Computed values

Crystal  Space group  Method  Cell volume per atom [Å3/atom]
ZrNb3Mo2N6  P3m1  PET-OMAD-S (machine-learned potential)  10.6
orthorhombic EuPrCuS₃  Pnma  PBE+U  22.0